DFT results

crystal  space group  case  functional  remark  surface energy γ [J/m2]
NbTi2C2N (130)  No. 71  -  DFT-r2SCAN  -  1.7
ThSn2N  P4/nmm  (001) surface  r²SCAN+rVV10  -  0.4
CoCrB2O6 (101)  No. 13  -  r²SCAN+U  -  1.5
GaPt (012)  No. 62  -  DFT-r2SCAN  -  1.3
GST124 (11-20)  No. 160  -  r²SCAN+rVV10  -  0.5
NiAs-type manganese selenide (20-21)  -  -  DFT-r2SCAN  -  0.6
Ta2Mn3O8 (121)  No. 88  -  DFT-r2SCAN  -  1.0
FeSeS (101)  No. 31  no spin  r²SCAN+rVV10  -  1.1
Ni14O15 (001)  No. 12  -  DFT-r2SCAN  -  1.5
InGe2As (010)  No. 31  -  r²SCAN+rVV10  -  0.7
Sc4AsSe3 (10-12)  No. 194  -  DFT-r2SCAN  -  1.0
Al2PtRu (100)  No. 123  -  DFT-r2SCAN  -  2.2
CSe2  Cmce  (100) surface  r²SCAN+rVV10  -  0.1
TaKSb2O6 (100)  No. 7  -  DFT-r2SCAN  -  0.3
Re4W3Al4NaO27 (110)  No. 26  -  DFT-r2SCAN  -  1.1
Ga4Au3Cs (001)  No. 123  another cut  r²SCAN+rVV10  -  0.6
TaRu3C  Pm-3m  (211) surface  DFT-r2SCAN  -  2.1
Ti2KCs5O7 (101)  No. 4  -  DFT-r2SCAN  -  0.2
L12 In3Y (221)  -  -  DFT-r2SCAN  -  0.8
Ta4C3S2 (0001)  No. 156  -  DFT-r2SCAN  -  0.0
Zn3Te2S (110)  No. 36  -  DFT-r2SCAN  -  0.3
HgSb2 (100)  No. 33  -  DFT-r2SCAN  -  0.2
SnCaLi2S4 (001)  No. 121  -  r²SCAN+rVV10  may be polar  0.9
Cd2MgAs2 (01-11)  No. 164  -  r²SCAN+rVV10  -  0.7